Computed values

r2SCAN+rVV10 predicts that In32GeP31 [P-43m] has a calculated density of 4.77 g/cm³, an energy above the lowest-energy combination of other phases of 16 meV atom⁻¹, an atomization energy per atom of 3.43 eV atom⁻¹ and a Fermi-level density of states of 0.17 per eV per atom. r2SCAN gives PdNb8Ti7C16 [P-1] a calculated density of 6.63 g/cm³, an energy above the lowest-energy combination of other phases of 128 meV atom⁻¹, an atomization energy per atom of 7.23 eV atom⁻¹ and a Fermi-level density of states of 0.33 per eV per atom. r2SCAN predicts that Pr2Zn [I4/mmm] has a calculated density of 6.58 g/cm³, an energy above the lowest-energy combination of other phases of -4 meV atom⁻¹ and a Fermi-level density of states of 0.65 per eV per atom. r2SCAN predicts that Hf2Sc3N4 [C2/m] has a calculated density of 7.89 g/cm³, an energy above the lowest-energy combination of other phases of 74 meV atom⁻¹, an atomization energy per atom of 6.77 eV atom⁻¹ and a Fermi-level density of states of 0.31 per eV per atom. vdW-DF3-opt2 gives Bi2AsS2 [C2/m] a calculated density of 7.21 g/cm³ and an energy above the lowest-energy combination of other phases of 23 meV atom⁻¹. r2SCAN predicts that GaCoMn [P3m1] has a calculated density of 8.24 g/cm³, an energy above the lowest-energy combination of other phases of 67 meV atom⁻¹, an atomization energy per atom of 3.79 eV atom⁻¹ and a Fermi-level density of states of 0.48 per eV per atom. r2SCAN+rVV10 predicts that Ag3AsSe4 [Pmn21] has a calculated density of 6.02 g/cm³, an energy above the lowest-energy combination of other phases of 39 meV atom⁻¹ and an atomization energy per atom of 3.00 eV atom⁻¹. r2SCAN gives Ga7AuCa2 [P4mm] a calculated density of 6.44 g/cm³, an energy above the lowest-energy combination of other phases of -8 meV atom⁻¹, an atomization energy per atom of 3.24 eV atom⁻¹ and a Fermi-level density of states of 0.21 per eV per atom.